First-principles data

Calculations on subsurface interstitial F under the Ni-terminated δ-Ni2Si(100) surface (axes b < a < c, the most weakly bound atom of an adsorbed layer of 5.7 F atoms/nm² (3 per cell), with the others left on the surface, most stable site 2.15 to 4.3 Å deep) with BEEF-vdW on rescaled rev-vdW-DF2 geometries (remark: the same calculation in rev-vdW-DF2 missed its lab check on pure metals; metastable, as a structure with a displaced host atom lies over 1 eV lower) yield an energy relative to F on the surface of 4.39 eV. Calculations on an interstitial F atom in the subsurface layers of the Al/Ru-terminated RuAl(110) slab (4 F adatoms per cell (5.3 nm⁻²), the most weakly bound one moved to its preferred site between 2.15 and 4.3 Å deep while the rest remain adsorbed) with BEEF-vdW on rescaled rev-vdW-DF2 geometries (remark: the same calculation in rev-vdW-DF2 missed its lab check on pure metals; metastable, as a structure with a displaced host atom lies over 1 eV lower) yield an energy relative to F on the surface of 3.93 eV. With rev-vdW-DF2, we obtain for F in a subsurface interstitial site of stepped Rh(211) (5.6 F/nm² adlayer (4 per cell), weakest-bound atom placed in its most stable position at most 2.15 Å beneath the surface, all others adsorbed) (remark: this method missed its lab check on pure metals; metastable, as a structure with a displaced host atom lies lower) an energy relative to F on the surface of 4.35 eV. Calculations on an interstitial F atom in the subsurface layers of the Si/Ti-terminated TiSi(210) slab (axes b < c < a, the most weakly bound atom of an adsorbed layer of 5.1 F atoms/nm² (5 per cell), with the others left on the surface, most stable site 2.15 to 4.3 Å deep) with RPBE on rescaled rev-vdW-DF2 geometries (remark: the same calculation in rev-vdW-DF2 missed its lab check on pure metals) yield an energy relative to F on the surface of 2.56 eV.